HfO4Sn in P-42_1m by PBEsol (remark: doubtful: it includes the strain energy of another functional's geometry) => enthalpy of formation -2.7 eV atom⁻¹
Zn5S4Se in R3m by PBEsol => enthalpy of formation -0.8 eV atom⁻¹
Na3SSe5Y3 in Cm by TPSS (remark: doubtful: it includes the strain energy of another functional's geometry) => enthalpy of formation -1.8 eV atom⁻¹
InGaN2 in P3m1 by PET-MAD-S 1.6+D3(BJ) (machine-learned potential) => enthalpy of formation -0.4 eV atom⁻¹